We ran HSE06 on a (001) slab of orthorhombic Ca3TaN3 [Cmcm, orthorhombic] (12.7 Å film) and found that its ionization energy is 3.32 eV.